Calculated properties

a bilayer of H-WSTe (S-W-Te from the bottom) in AbA BcB stacking, sites lettered from the bottom, anions in capitals / r²SCAN+rVV10 (remark: rough, as the gap is nearly or fully closed) / interlayer spacing d (between the facing atomic planes) 3.304 Å / interlayer shear mode of rigid layers 15.4 1/cm / interlayer breathing frequency ωLB in the rigid-layer model 25.0 1/cm
ZrSSe (S-Zr-Se from the bottom) on SnSe2 bilayer in AbC AbC stacking, stacking listed bottom to top, anions in uppercase, layers strained to a common in-plane lattice constant / rev-vdW-DF2 (remark: not checked against measurements; sensitive to the choice of valence shells) / interlayer spacing d (between the facing atomic planes) 2.994 Å
bilayer of GaSe-type Ga2SSe (S-Ga-Ga-Se from the bottom) on H-MoTe2 in AbA BaaB stacking, stacking listed bottom to top, anions in uppercase, layers strained to a common in-plane lattice constant / r²SCAN+rVV10 (remark: not checked against measurements) / interlayer spacing d (between the facing atomic planes) 3.402 Å / ΔV (top vacuum − bottom vacuum) 241.7 mV / interlayer shear mode of rigid layers 14.2 1/cm / interlayer breathing frequency ωLB in the rigid-layer model 26.0 1/cm / electron transfer from the bottom layer to the top layer -0.28 ×10¹² cm⁻²
a bilayer of boron phosphide on MoSSe (S-Mo-Se from the bottom) in AbA Ba stacking, sites lettered from the bottom, anions in capitals, strained to a common lattice / r²SCAN+rVV10 (remark: not checked against measurements) / interlayer spacing d (between the facing atomic planes) 3.629 Å / ΔV (top vacuum − bottom vacuum) 827.6 mV / interlayer shear mode of rigid layers 12.1 1/cm / interlayer breathing frequency ωLB in the rigid-layer model 51.1 1/cm / electron transfer from the bottom layer to the top layer -4.04 ×10¹² cm⁻²
a bilayer of MoSiGeN4 (N-Si-N-Mo-N-Ge-N from the bottom) in AbBcBbA CaAbAaC stacking, sites lettered from the bottom, anions in capitals / r²SCAN+rVV10 / interlayer spacing d (between the facing atomic planes) 2.916 Å / interlayer shear mode of rigid layers 18.5 1/cm / interlayer breathing frequency ωLB in the rigid-layer model 30.6 1/cm
a bilayer of GaSe-type Ga2SSe (S-Ga-Ga-Se from the bottom) on PtSe2 in AbC AbbA stacking, sites lettered from the bottom, anions in capitals, strained to a common lattice / optB86b-vdW (remark: not checked against measurements; sensitive to the choice of valence shells) / interlayer spacing d (between the facing atomic planes) 2.963 Å
ZrSSe monolayer on a GaSe monolayer in AbbA BcA stacking, with ZrSSe ordered S-Zr-Se from the bottom, stacking listed bottom to top, anions in uppercase, layers strained to a common in-plane lattice constant / r²SCAN+rVV10 (remark: not checked against measurements) / interlayer spacing d (between the facing atomic planes) 3.151 Å / ΔV (top vacuum − bottom vacuum) -106.5 mV / interlayer shear mode of rigid layers 15.0 1/cm / interlayer breathing frequency ωLB in the rigid-layer model 30.3 1/cm / electron transfer from the bottom layer to the top layer 1.23 ×10¹² cm⁻²
vdW bilayer of In2Te3 with α-In2Se3-type layers stacked AcBbA BcCaB and their four-coordinate sides in contact, atomic planes listed from the bottom, A/B/C for anions and a/b/c for cations / r²SCAN+rVV10 (remark: not checked against measurements; a layer's own planes slip at some shifts, so it may keep its form only by symmetry) / interlayer spacing d (between the facing atomic planes) 3.380 Å / ΔV (top vacuum − bottom vacuum) -30.6 mV / interlayer shear mode of rigid layers 10.5 1/cm / interlayer breathing frequency ωLB in the rigid-layer model 17.6 1/cm / ⟨φ⟩_top − ⟨φ⟩_bottom (layer averages of the electrostatic potential at the atoms) -32.0 mV / electron transfer from the bottom layer to the top layer 1.01 ×10¹² cm⁻²
parallel-stacked MgCl2 (top)/PtSe2 (bottom) bilayer in the AbC AbC configuration, stacking listed bottom to top, anions in uppercase, layers strained to a common in-plane lattice constant / LDA (remark: not checked against measurements) / interlayer spacing d (between the facing atomic planes) 3.012 Å / ΔV (top vacuum − bottom vacuum) 261.3 mV / interlayer shear mode of rigid layers 18.4 1/cm / interlayer breathing frequency ωLB in the rigid-layer model 32.4 1/cm
monolayer MgBr2 on monolayer SnSe2 in antiparallel AbC AcB stacking, stacking listed bottom to top, anions in uppercase, layers strained to a common in-plane lattice constant / rev-vdW-DF2 (remark: not checked against measurements; sensitive to the choice of valence shells) / interlayer spacing d (between the facing atomic planes) 3.221 Å
a parallel bilayer of GaSe in AbbA BccB stacking, at -2% biaxial strain, sites lettered from the bottom, anions in capitals / LDA (remark: not checked against measurements) / interlayer spacing d (between the facing atomic planes) 3.144 Å / ΔV (top vacuum − bottom vacuum) -29.0 mV / interlayer shear mode of rigid layers 13.2 1/cm / interlayer breathing frequency ωLB in the rigid-layer model 24.2 1/cm / ⟨φ⟩_top − ⟨φ⟩_bottom (layer averages of the electrostatic potential at the atoms) -30.0 mV
an antiparallel bilayer of GaSe-type AlSe in AbbA BaaB stacking, sites lettered from the bottom, anions in capitals / optB86b-vdW (remark: not checked against measurements; sensitive to the choice of valence shells) / interlayer spacing d (between the facing atomic planes) 3.304 Å